crystal	case	theory	remark	isotropic ¹⁷⁷Hf hyperfine coupling a [MHz]	axial ¹⁷⁷Hf hyperfine coupling b (A∥ = a + 2b) [MHz]
monoclinic HfO₂	interstitial Ag atom (Agᵢ), charge +2, spin 1/2, about Ci symmetry, nucleus: Hf with 7 O at 2.03 to 2.25 Å and 1 Ag at 2.59 Å, 2.59 Å from the atom with the most spin, mean of 2 alike	PBEsol on HSE06 geometries	hardly checked against measurements for such a metal; the isotropic part lacks core polarization	-6.83	-0.33